Simulation summary

Within r²SCAN and HSE06, Gd2WO6 (space group P212121) is found to have a largest shear thickness coupling k2 of 1.6 %, a largest clamped film e31f of 0.68 C/m² and a largest harvesting figure of 2.8 GPa. ordered CdTe0.25Se0.5S0.25 (space group I-42m, no. 121) was studied in r²SCAN+rVV10, where its rms displacement along one axis at 298 K (Cd) equals 0.146 Å, its rms displacement along one axis at 298 K (Te) equals 0.129 Å, its rms displacement along one axis at 298 K (Se) equals 0.127 Å and its rms displacement along one axis at 298 K (S) equals 0.125 Å. Ca3InN3 (space group Cmcm, no. 63) (calculated at 300 K) was studied in DFT (r2SCAN), where its lattice thermal conductivity (a) equals 5.3 W/(m K), its lattice thermal conductivity (b) equals 4.6 W/(m K) and its lattice thermal conductivity (c) equals 6.0 W/(m K). Within DFT (r2SCAN), Ba(SCN)Cl (space group P21/m, no. 11) is found to have a vibrational free energy (50 K) of 64 meV/atom, a vibrational free energy (100 K) of 60 meV/atom, a vibrational free energy (200 K) of 41 meV/atom, a vibrational free energy (298 K) of 13 meV/atom, a vibrational free energy (600 K) of -111 meV/atom and a vibrational free energy (1000 K) of -330 meV/atom. AgAlSiS4 (space group I-4, no. 82) was studied in DFT (r2SCAN), where its strongest Raman line equals 296 cm-1, its strongest Raman line percent of area equals 40, its strongest Raman line efficiency equals 510 ×10⁻⁹ per cm per sr, its total Raman efficiency equals 1300 ×10⁻⁹ per cm per sr and its mean electronic permittivity equals 4.95. BaCo2V2O8 (space group I41/acd) was studied in r²SCAN+U, where its highest phonon frequency equals 914 cm-1, its mean phonon frequency equals 366 cm-1, its Debye temperature of the mean phonon frequency equals 702 K, its widest phonon gap equals 274 cm-1, its zero point energy equals 68.0 meV/atom and its isochoric specific heat at 298 K equals 0.507 J/(g K). AlGeP (space group P3m1) was studied in DFT (r2SCAN), where its strongest Raman line equals 299 cm-1, its strongest Raman line percent of area equals 61, its strongest Raman line efficiency equals 3200 ×10⁻⁹ per cm per sr, its total Raman efficiency equals 5300 ×10⁻⁹ per cm per sr and its mean electronic permittivity equals 9.80. Within r²SCAN+rVV10, K5AgBi2 (space group R-3m, no. 166) is found to have a mean phonon frequency (K) of 92 cm-1, a mean phonon frequency (Ag) of 81 cm-1 and a mean phonon frequency (Bi) of 58 cm-1.